| Formula | System | Theory | Remark | Result |
|---|---|---|---|---|
| product complex for the gas-phase protonolysis reaction RhCl(PF3)2 + HI → RhI(PF3)2 + HCl | singlet | ωB97X-D3(BJ) | - | distance between the H and Cl atoms that become bonded in the reaction 1.31 Å; Mayer bond order of the H–Cl bond formed in the reaction 0.88 |
| an extra Ni atom in amorphous SiO2 | charge +1, mean over cells | r²SCAN | this method missed its lab check; a learned potential made the glass | overall barrier to travel 10 Å from the most stable position 0.82 eV |
| hydroxylated rutile SnO2(110), with 4.7 terminal OH and 4.7 bridging OH per nm² | surface O atom (bonded to 3 Sn; 2.2 Å below the surface's top heavy atom; one of 6 alike) | HSE06 ΔSCF on r2SCAN+rVV10 geometries | its lab check passed, but had no case like this | O 1s CEBE (vs. vacuum, calibrated to one measured line) 536.04 eV; O 1s relative binding energy (substrate line set to zero) 0.01 eV |
| Si(111) with a full monolayer of atomic H in atop positions | ordered monolayer of the alkene C20H40 (Si-H* + R-CH=CH2 → Si-CH2CH2R*, R = octadecyl), 5.21 molecules per nm², 2 per cell | rev-vdW-DF2 | not checked against measurements | average reaction energy per adsorbate (uncoated surface and gas as reference, negative = favourable) -1.99 eV; area-normalised energy of reaction between the uncoated substrate and the vapour (negative when exothermic) -10.4 eV/nm² |
| melt-quenched amorphous InGaZnO4 (quench rate 270 K/ps) | O atom (bonded to 1 In and 2 Ga at 1.81 to 2.13 Å), defect-free, quenched sample 4 | r²SCAN | such values missed their lab check; a learned potential made the glass | ¹⁷O quadrupole coupling constant (C_Q) 4.38 MHz; η (EFG) 0.63 |
| CF4 adsorbed on the clean Ta(110) surface | coverage 0.81 per nm², intact | rev-vdW-DF2 | the same calculation in r2SCAN+rVV10 missed its lab check; the program warned about an electronic state | adsorption energy (negative if bound) -0.13 eV |
| Al(N(CH3)2)2Br on Al-terminated Al3Ta(110) | - | rev-vdW-DF2 | this method missed its lab check on binding energies | harmonic Gibbs free energy of adsorption at 10 Pa and 200 °C -1.55 eV; harmonic Gibbs free energy of adsorption at 10 Pa and 300 °C -1.23 eV; harmonic Gibbs free energy of adsorption at 10 Pa and 400 °C -0.91 eV |
| SiMe4 adsorbed on dried amorphous SiO2, with strained, exposed Si and 1.4 free OH per nm² | coverage 0.69 per nm², intact | r2SCAN+rVV10 | one small patch, and a learned potential made the glass; the surface is metastable, as it has a lower form | Bader net charge on the adsorbed molecule or its fragments 0.01 e; vacuum level shift ΔE_vac due to adsorption -0.01 eV |
| product complex of the gas-phase reaction HfCpCl3 + Si(NH2)4 → Hf(NH2)CpCl2 + SiCl(NH2)3 | singlet; second reactant: a molecular model of an amino group; surface modeled: silicon nitride | ωB97M-V//ωB97X-D3(BJ) | not checked against measurements | relative enthalpy at 298 K (vs. separated reactants) -95.5 kJ mol⁻¹ |
| D022 niobium trialuminide | D022 structure | HSE | not checked against measurements | combined area of the spin-up and spin-down Fermi surfaces 3.21 Å⁻²; average carrier speed at the Fermi level 5.29 ×10⁵ m/s; electronic density of states at the Fermi energy, N(EF) 0.0825 states/(eV atom) |
| diamond (carbon) | Ge at a substitutional site paired with N at a substitutional site, charge -1, atom: Ge with 1 N at 1.71 Å and 3 C at 1.78 to 1.84 Å, part of the defect | PBEsol ΔSCF on r2SCAN geometries | such values missed their lab check | Ge 2p core-level shift with respect to Ge_C in the 0 charge state -0.81 eV |
| SiClCH2CHCH2* → CH2CHCH2* + SiCl* on Si-terminated IrSi(011) (lattice parameters b < a < c) | - | optB88-vdW//rev-vdW-DF2 | the same calculation in rev-vdW-DF2 missed its lab check; no saddle was found on the path | barrier along the proposed path, relative to the adsorbed reactant 0.75 eV |